Calculated properties

[r²SCAN shifted to the HSE06 gap] Rb2Li2HfO4 [C2/m]: refractive index at long wavelengths = 1.80, electronic permittivity = 3.24, refractive index at 589 nm = 1.83, birefringence at long wavelengths = 0.047, birefringence at 589 nm = 0.050, Abbe number = 46
[r²SCAN shifted to the HSE06 gap] monoclinic MoY2Ba3O9 [C2/c, monoclinic]: refractive index at long wavelengths = 2.11, electronic permittivity = 4.45, refractive index at 589 nm = 2.18, birefringence at long wavelengths = 0.012, birefringence at 589 nm = 0.010, Abbe number = 19
[r²SCAN shifted to the HSE06 gap] monoclinic Hf2P2O12Se [Cc, monoclinic]: refractive index at long wavelengths = 1.64, electronic permittivity = 2.70, refractive index at 589 nm = 1.66, birefringence at long wavelengths = 0.017, birefringence at 589 nm = 0.018, Abbe number = 52
[r²SCAN shifted to the HSE06 gap] pseudowollastonite-type barium metagermanate: refractive index at long wavelengths = 1.69, electronic permittivity = 2.86, refractive index at 589 nm = 1.71, birefringence at long wavelengths = 0.055, birefringence at 589 nm = 0.058, Abbe number = 49; vs observed: BaGeO3 (hexagonal): refractive index = 1.726 (at 589 nm, greatest principal value)
[r²SCAN+U shifted to the HSE06 gap] triclinic V2O3F2 [P-1, triclinic]: refractive index at long wavelengths = 2.28, electronic permittivity = 5.18, refractive index at 589 nm = 2.52, birefringence at long wavelengths = 0.298, birefringence at 589 nm = 0.399, onset of direct absorption at 1 per μm = 2.31 eV
[r²SCAN shifted to the HSE06 gap] orthorhombic Na3B6O10Br [Pnma, orthorhombic]: refractive index at long wavelengths = 1.57, electronic permittivity = 2.48, refractive index at 589 nm = 1.59, birefringence at long wavelengths = 0.037, birefringence at 589 nm = 0.039, Abbe number = 61
[r²SCAN shifted to the HSE06 gap] cubic CoKRb2H6 [Fm-3m, cubic]: refractive index at long wavelengths = 1.72, electronic permittivity = 2.95, refractive index at 589 nm = 1.75, Abbe number = 35, onset of direct absorption at 1 per μm = 6.00 eV, computed onset above band gap = 1.60 eV
[r²SCAN shifted to the HSE06 gap] alpha-zinc molybdenum oxide: refractive index at long wavelengths = 1.98, electronic permittivity = 3.90, refractive index at 589 nm = 2.02, birefringence at long wavelengths = 0.025, birefringence at 589 nm = 0.025, Abbe number = 29
[r²SCAN+rVV10 shifted to the HSE06 gap] Ba5In4Sb6 [Pmmn]: refractive index at long wavelengths = 3.54, electronic permittivity = 12.5, refractive index at 589 nm = 4.24, birefringence at long wavelengths = 0.133, birefringence at 589 nm = 1.099, onset of direct absorption at 1 per μm = 1.08 eV
[r²SCAN shifted to the HSE06 gap] monoclinic Al2Si2O7 [C2/c, monoclinic]: refractive index at long wavelengths = 1.61, electronic permittivity = 2.60, refractive index at 589 nm = 1.62, birefringence at long wavelengths = 0.014, birefringence at 589 nm = 0.014, Abbe number = 88; vs observed: Al2Si2O7 (high-pressure phase): refractive index = 1.757 (at 589 nm, mean index, synthesised above about 100 kbar, possible OH content)
[r²SCAN shifted to the HSE06 gap] monoclinic V3InO9 [C2/c, monoclinic]: refractive index at long wavelengths = 1.93, electronic permittivity = 3.74, refractive index at 589 nm = 2.00, birefringence at long wavelengths = 0.027, birefringence at 589 nm = 0.024, Abbe number = 19
[r²SCAN shifted to the HSE06 gap + spin-orbit coupling] monoclinic NaBiSe2O8 [C2/m, monoclinic]: refractive index at long wavelengths = 1.84, electronic permittivity = 3.38, refractive index at 589 nm = 1.89, birefringence at long wavelengths = 0.046, birefringence at 589 nm = 0.047, Abbe number = 24